Calculated properties

- TiCu8 in I4/mmm: HSE06 hybrid DFT DOS within ~0.4 eV of EF 0.467 states/eV per atom
- La2AsTe in R3m, I substituting for Te, 1 in 13: HSE06 hybrid DFT DOS within ~0.4 eV of EF 0.446 states/eV per atom
- Ca2Pt3AgGe4 in #115, neutral Pt monovacancy (VPt) (5-fold site), simulation box of 30 atoms: HSE06 hybrid DFT DOS within ~0.4 eV of EF 0.364 states/eV per atom
- cobalt diselenide in #227: DFT-LDA DOS within ~0.4 eV of EF 0.722 states/eV per atom
- Cu2HgSnS2Te2 in #5, substitutional Mg impurity at the Cu site (MgCu), site fraction 1/8: GGA-PBEsol DOS within ~0.4 eV of EF 0.220 states/eV per atom
- cubic perovskite BaNbO3, substitutional La impurity at the Nb site (LaNb), site fraction 1/7: OFR2 DOS within ~0.4 eV of EF 0.235 states/eV per atom
- TiSnTaSe6 in #156, substitutional As impurity at the Se site (AsSe) (site 6 of 6), site fraction 1/24: rVV10 DOS within ~0.4 eV of EF 0.400 states/eV per atom
- Co5Ni3Ag2 in #156, substitutional Cd impurity at the Ag site (CdAg) (next to 6 Ag, 3 Co and 3 Ni), dopant: Cd, 25%: GGA-PBEsol DOS within ~0.4 eV of EF 1.014 states/eV per atom, spin polarization around the Fermi energy -62.62 %, total spin moment per cell 20.64 μB, largest atomic spin magnetic moment 1.760 μB
- Ir4Cu in #87, substitutional Ag impurity at the Cu site (AgCu), site fraction 1/8: GGA-PBEsol DOS within ~0.4 eV of EF 0.935 states/eV per atom
- AlSi2O6 in #21, substitutional Ga impurity at the Al site (GaAl), site fraction 1/4: DFT-LDA DOS within ~0.4 eV of EF 0.602 states/eV per atom
- MgScPt4Si2 in #38, substitutional Cu impurity at the Pt site (CuPt) (site 2 of 2), site fraction 1/12: r2SCAN meta-GGA DOS within ~0.4 eV of EF 0.285 states/eV per atom
- CuInO3 in #160, substitutional Cl impurity at the O site (ClO) (site 3 of 3), site fraction 1/21: r²SCAN+D3(BJ) DOS within ~0.4 eV of EF 0.401 states/eV per atom
- Mo3ReS6Se2 in #25, neutral S monovacancy (VS) (next to 2 Mo and 1 Re), simulation box of 24 atoms: r2SCAN meta-GGA DOS within ~0.4 eV of EF 0.170 states/eV per atom
- ZnV2O4 in I41/amd, Au substituting for V, 1 in 8: GGA-PBEsol (remark: not the ground state) DOS within ~0.4 eV of EF 0.538 states/eV per atom, spin polarization around the Fermi energy 77.99 %, total spin moment per cell 11.96 μB, largest atomic spin magnetic moment 1.519 μB
- Zr3Te2 in #139, neutral Te monovacancy (VTe), simulation box of 25 atoms: r²SCAN+D3(BJ) DOS within ~0.4 eV of EF 0.677 states/eV per atom
- Co2CuSi2 in #127: HISS DOS within ~0.4 eV of EF 0.185 states/eV per atom
- AgNiTe2 in #166: OFR2 DOS within ~0.4 eV of EF 0.561 states/eV per atom
- Sc4Zn in #139, substitutional Cd impurity at the Zn site (CdZn), site fraction 1/5: GGA-PBEsol DOS within ~0.4 eV of EF 1.457 states/eV per atom
- SrPdSb in #194, substitutional Au impurity at the Pd site (AuPd), site fraction 1/12: GGA-PBEsol DOS within ~0.4 eV of EF 0.559 states/eV per atom
- YNiP2 in #119: HSE06 hybrid DFT DOS within ~0.4 eV of EF 0.252 states/eV per atom
- GeSi4C4Sn in #8: GFN1-xTB (tight binding) DOS within ~0.4 eV of EF 0.143 states/eV per atom
- Ta3Nb2CrC6 in #156, substitutional Mn impurity at the Cr site (MnCr), site fraction 1/4: HSEsol DOS within ~0.4 eV of EF 0.251 states/eV per atom, spin polarization around the Fermi energy -5.69 %, total spin moment per cell 10.23 μB, largest atomic spin magnetic moment 3.218 μB
- Ta4NbIr5 in P4/mmm: GGA-PBEsol DOS within ~0.4 eV of EF 0.764 states/eV per atom
- Zr2Ti5N7 in #139: HSE06 hybrid DFT DOS within ~0.4 eV of EF 0.315 states/eV per atom